Task: estimate the v2-sregTM result for BiCuBa (P-6m2, no. 187).
Answer: density of states within about 0.2 eV of the Fermi level 0.300 states/eV per atom and mean Fermi velocity 2.217 10⁵ m/s

Q: What does DFT (PBEsol) give for V4CrMn (P4/mmm)?
A: The lowest optical phonon at the zone centre (negative if imaginary) is 90.83 cm⁻¹.